Simulation summary

| Formula | Space group | Functional | Result |
|---|---|---|---|
| TaNbMn2 | P4/mmm | r²SCAN | Nb NQCC (absolute value) 1.40 MHz; highest ν_NQR(Nb) 0.234 MHz; electric field gradient (EFG) V_zz at manganese nuclei 0.03 ×10²¹ V/m² |
| NaBa2Ni3O6 | C2/m | r2SCAN+U | μ_0M_s 0.070 T |
| Li4Fe3GaO8 | R-3m | r2SCAN+U | cell volume per atom 9.1 Å³ per atom |
| KCm(NH2)4 | C2/c | r²SCAN | splitting between the top valence band and the next same-spin band 0.06 eV |
| Rb2GeOSe2 | P-1 | r2SCAN+rVV10 | cell volume per atom 30.1 Å³ per atom |
| AgBiBr4 | P2/m | HSE | computed direct band gap 2.48 eV; computed E_g (with SOC) 1.82 eV; computed lowest direct energy gap with spin–orbit effects 1.86 eV |
| Hf3Zr2In3 | Pmmm | r²SCAN | electric field gradient (EFG) V_zz at zirconium nuclei -4.19 ×10²¹ V/m²; (V_xx − V_yy)/V_zz at the Zr site 0.20; Zr NQCC (absolute value) 17.8 MHz; highest ν_NQR(Zr) 5.31 MHz |
| Tl2AgInF6 | Fm-3m | r2SCAN shifted to the HSE06 gap | photon energy hν at the 10 per micron onset of direct absorption 4.85 eV; optical absorption coefficient for vertical transitions at a wavelength of 589 nm 0.00 per μm; limiting efficiency of a 0.5-micrometre-thick solar cell based on the direct absorption spectrum 0.0 % |
| L12 CrPd3 | - | r²SCAN | real relative permittivity (n² − k²) at 633 nm -11; dielectric loss factor ε″ at 633 nm wavelength 12 |
| Tl2ZnPdF6 | P4/mmm | r²SCAN | distance to the convex hull 8 meV atom⁻¹; cohesive energy of the solid 3.51 eV per atom; ρ 7.69 g/cm³; formation energy with SOC -1.965 eV per atom |
| Zn2InPN4 | Pmn21 | r²SCAN | E(VB) − E(VB−1) 0.33 eV |
| Mn2Co2Ni2InAl | P-4m2 | r²SCAN | λ_dip (reflectance) 460 nm; R at the reflectance dip 39 % |
| AgAu3Zn2 | Cmmm | r²SCAN | electric field gradient (EFG) V_zz at silver nuclei 2.45 ×10²¹ V/m²; (V_xx − V_yy)/V_zz at the Ag site 0.67; electric field gradient (EFG) V_zz at zinc nuclei -1.35 ×10²¹ V/m²; (V_xx − V_yy)/V_zz at the Zn site 0.79; Zn NQCC (absolute value) 3.99 MHz; highest ν_NQR(Zn) 1.09 MHz |
| Lu3PO3 | C2/m | r²SCAN | mean Lu Bader volume 13.0 Å^3; mean P Bader volume 30.4 Å^3; mean O Bader volume 14.1 Å^3 |
| CaAg2TiF8 | P2/m | r²SCAN | E(VB) − E(VB−1) 0.07 eV |
| RaAc2MnS5 | I4/mcm | r2SCAN+rVV10 | DOS effective mass m_d* of the conduction band 0.55 m_0; effective density of states in the conduction band at room temperature 1e+19 per cm³; energy offset of the next same-spin conduction band 0.16 eV; hole eff. mass 2.5 m_0; hole density-of-states effective mass 6.0 m_0; effective density of states for holes at room temperature 3.6e+20 per cm³ |
| Cu2MnSiS4 | Pmn21 | r²SCAN | electron occupation of the 3d subshell per copper atom 9.8; Cu 3d-band center vs. VBM (occupied states) -1.72 eV; electron occupation of the 3d subshell per manganese atom 5.3; Mn 3d-band center vs. VBM (occupied states) -3.21 eV; electron occupation of the 3p subshell per silicon atom 2.2; electron occupation of the 3p subshell per sulfur atom 4.9 |
| LiHI | C2/m | r2SCAN+rVV10 | electron effective mass along a direction 7° from [10−1] 0.97 m_0; electron effective mass perpendicular to that direction 0.45 m_0 |
| TiVC | Pnma | r²SCAN | V NQCC (absolute value) 1.63 MHz; highest ν_NQR(V) 0.327 MHz; electric field gradient (EFG) V_zz at carbon nuclei 0.55 ×10²¹ V/m²; (V_xx − V_yy)/V_zz at the C site 0.86 |
| K3LaAc2S6 | C2/m | r2SCAN+rVV10 | DOS effective mass m_d* of the conduction band 1.5 m_0; effective density of states in the conduction band at room temperature 4.7e+19 per cm³; ΔE to next CB 0.28 eV; hole eff. mass 3.6 m_0; hole density-of-states effective mass 4.9 m_0; effective density of states for holes at room temperature 2.7e+20 per cm³ |
| Mg6Pd2Zn | P-3m1 | r²SCAN | λ_dip (reflectance) 720 nm; R at the reflectance dip 70 % |
| KFeZrSe3 | P21/m | r2SCAN+rVV10 | formation energy per atom -1.26 eV per atom |
| Fe3Se4S2 | Pm | r²SCAN | modulus of rigidity 108 GPa; Young's modulus of elasticity 255 GPa; Poisson's ratio 0.18; ρ 6.52 g/cm³; K 132 GPa; universal anisotropy index A^U 0.21 |
| Ba2Au2SnAs | P-6m2 | r²SCAN | electron occupation of the 5p subshell per tin atom 3.6; centroid of the occupied Sn 5p PDOS (E_F = 0) -1.75 eV; electron occupation of the 4s subshell per arsenic atom 1.8; centroid of the occupied As 4s PDOS (E_F = 0) -10.65 eV; electron occupation of the 4p subshell per arsenic atom 4.4; centroid of the occupied As 4p PDOS (E_F = 0) -2.47 eV |